DFT results

amorphous HfO2 bearing 6.7 OH groups per square nanometer, surface Hf atom (bonded to 6 O, and to N of the adsorbate; 3.2 Å below the adsorbate-free surface's top heavy atom) beside intact adsorbed imidazole, surface coverage 0.84 nm⁻² / r2SCAN ΔSCF on r2SCAN+rVV10 geometries (remark: its lab check passed, but had no case like this; one small patch, and a learned potential made the glass; its calibration, in a metal, may not carry over; less sure for a transition metal in a compound) / BE(Hf 4f7/2) relative to E_vac of the surface prior to adsorption (single-line experimental calibration): 20.78 eV